DFT results

compound; symmetry; case; theory; longest Cl–X distance (X = first-shell neighbor) [angstrom]; avg. transverse strain εT [%]
Cs5Cl3Br2; Cmmm; +2% uniaxial strain along [010]; PBEsol; 3.642; -0.494